| Compound | Symmetry | Case | Theory | Remark | Result |
|---|---|---|---|---|---|
| indium gallium zinc oxide | P2/m | complex of an interstitial hydrogen atom and a substitutional lithium impurity at the zinc site, host with row-type Ga–Zn order, defect in charge state q = 0 | DFT-r2SCAN | - | O Bader charge (one atom, 3.6 Å from the defect center) -1.30 e; Zn Bader charge (one atom, 3.7 Å from the defect center) 1.32 e; O Bader charge (one atom, 3.8 Å from the defect center) -1.30 e; Ga Bader charge (one atom, 3.8 Å from the defect center) 1.92 e; O Bader charge (one atom, 5.0 Å from the defect center) -1.31 e |
| wurtzite zinc(II) oxide | - | complex of a substitutional lithium impurity at the zinc site and a substitutional gallium impurity at the zinc site, in the q = 0 charge state | DFT-r2SCAN | - | O Bader charge (one atom, 1.1 Å from the defect center) -1.30 e; O Bader charge (one atom, 2.1 Å from the defect center) -1.29 e; 2-atom average of the O net atomic charge (Bader) at 2.5 Å from the defect center -1.29 e; 2-atom average of the Zn net atomic charge (Bader) at 2.8 Å from the defect center 1.28 e; 2-atom average of the O net atomic charge (Bader) at 3.1 Å from the defect center -1.29 e; O Bader charge (one atom, 3.3 Å from the defect center) -1.29 e |
| Al2O3(1-102) (α phase, hydroxylated, terminal OH: 4.1 nm⁻², bridging OH: 4.1 nm⁻²) | - | surface O atom (bonded to 3 Al, and to Hf of the adsorbate; 1.3 Å below the adsorbate-free surface's top heavy atom) beside the adsorbed product of the step O-H* + HfCl4 → O-HfCl3* + HCl, surface coverage 0.82 nm⁻² | r2SCAN on r2SCAN+rVV10 geometries | the product may have lower forms | ground-state q_Bader(O) -1.55 e; final-state partial charge on O from Bader analysis, including the charge of the core hole -0.92 e |
| cubic yttrium(III) oxide | Ia-3 | interstitial hydrogen atom, in the q = +1 charge state | DFT-r2SCAN | - | O Bader charge (one atom, 1.0 Å from the defect center) -1.45 e; O Bader charge (one atom, 1.9 Å from the defect center) -1.47 e; Y Bader charge (one atom, 2.3 Å from the defect center) 2.18 e; 2-atom average of the Y net atomic charge (Bader) at 2.7 Å from the defect center 2.21 e; 2-atom average of the O net atomic charge (Bader) at 2.8 Å from the defect center -1.46 e; O Bader charge (one atom, 3.0 Å from the defect center) -1.47 e |
| dehydrated amorphous SiO2 with strained, exposed Si sites and 1.4 free OH/nm² | - | surface O atom (bonded to Si, and to Al of the adsorbate; 0.9 Å below the adsorbate-free surface's top heavy atom) beside reacted AlEt3 (split into C4H10Al (on O) and C2H5 (on Si)), surface coverage 0.69 nm⁻² | r2SCAN on r2SCAN+rVV10 geometries | one small patch, and a learned potential made the glass; the surface is metastable, as it has a lower form; other products may be lower | ground-state q_Bader(O) -1.62 e; final-state partial charge on O from Bader analysis, including the charge of the core hole -0.90 e |
| copper dialuminide | I4/mcm | interstitial oxygen atom, O at its preferred site, with 4 Al in its coordination shell | DFT-r2SCAN | - | Bader charge on O -1.83 e; oxygen atomic volume V from Bader partitioning 13.1 Å3 |
| hexagonal lanthanum(III) oxide | - | oxygen–lanthanum divacancy, -1 charge state, on the oxygen site with 4 lanthanum neighbors between 2.37 and 2.45 Å | DFT-r2SCAN | - | O Bader charge (one atom, 3.5 Å from the defect center) -1.44 e; O Bader charge (one atom, 4.1 Å from the defect center) -1.37 e; O Bader charge (one atom, 4.2 Å from the defect center) -1.41 e; 2-atom average of the La net atomic charge (Bader) at 4.4 Å from the defect center 2.10 e; 2-atom average of the La net atomic charge (Bader) at 5.3 Å from the defect center 2.08 e |
| bixbyite indium sesquioxide | - | substitutional lead impurity at the indium site, +1 charge state, on the indium site with 6 oxygen neighbors between 2.13 and 2.23 Å | DFT-r2SCAN | - | 2-atom average of the O net atomic charge (Bader) at 2.1 Å from the defect center -1.22 e; 4-atom average of the O net atomic charge (Bader) at 2.2 Å from the defect center -1.23 e; 6-atom average of the In net atomic charge (Bader) at 3.4 Å from the defect center 1.93 e; 2-atom average of the O net atomic charge (Bader) at 3.8 Å from the defect center -1.28 e; In Bader charge (one atom, 3.9 Å from the defect center) 1.94 e |